In$_5$BAs$_6$ (Pm, #6) (biaxially strained by +2% in the (001) plane) was studied in r²SCAN, where its reflectance at 589 nm equals 37.22 %, its refractive index at 589 nm equals 3.735, its extinction coefficient at 589 nm equals 1.173, its refractive index at 193 nm equals 1.203 and its extinction coefficient at 193 nm equals 2.435.
Within TM, NbSn$_2$S$_3$Se$_3$ (R3, #146) (at p = 6 GPa) is found to have a reflectance at 589 nm of 35.02 %, a refractive index at 589 nm of 3.156, an extinction coefficient at 589 nm of 1.467, a refractive index at 193 nm of 1.851 and an extinction coefficient at 193 nm of 2.384.
Within r²SCAN, Zr$_2$MoSi$_2$ (P4/mbm, #127) (sheared by +1.8% between the [110] and [001] axes) is found to have a reflectance at 589 nm of 52.70 %, a refractive index at 589 nm of 3.703, an extinction coefficient at 589 nm of 3.033, a refractive index at 193 nm of 2.334 and an extinction coefficient at 193 nm of 2.166.
Within TM, Zr$_2$WSi$_2$ (P4/mbm, #127) is found to have a reflectance at 589 nm of 52.30 %, a refractive index at 589 nm of 3.594, an extinction coefficient at 589 nm of 3.006, a refractive index at 193 nm of 2.352 and an extinction coefficient at 193 nm of 2.359.
LaCo$_2$SiN (Cmcm, #63) (at the lattice parameters of LaMn$_2$SiN) was studied in r²SCAN, where its reflectance at 589 nm equals 49.66 %, its refractive index at 589 nm equals 2.382, its extinction coefficient at 589 nm equals 2.737, its refractive index at 193 nm equals 1.663 and its extinction coefficient at 193 nm equals 1.601.
In$_5$GaAs$_3$Sb$_3$ (Pmm2, #25) (+1.5% biaxial strain parallel to (100), zero out-of-plane strain) was studied in r²SCAN, where its reflectance at 589 nm equals 39.68 %, its refractive index at 589 nm equals 3.890, its refractive index at 193 nm equals 0.908 and its extinction coefficient at 193 nm equals 2.179.
Within r²SCAN, Sc$_2$Cu$_2$Al (P4/mbm, #127) is found to have a reflectance at 589 nm of 56.85 %, a refractive index at 589 nm of 2.628, an extinction coefficient at 589 nm of 3.347, a refractive index at 193 nm of 1.404 and an extinction coefficient at 193 nm of 1.949.
In experiments on MoO3 (Pnma), the refractive index is 2.3. Within r²SCAN, molybdenum(VI) oxide (MoO$_3$) (P6/mmm, #191) is found to have a reflectance at 589 nm of 37.05 %, a refractive index at 589 nm of 3.900, an extinction coefficient at 589 nm of 0.878, a refractive index at 193 nm of 2.549 and an extinction coefficient at 193 nm of 1.862.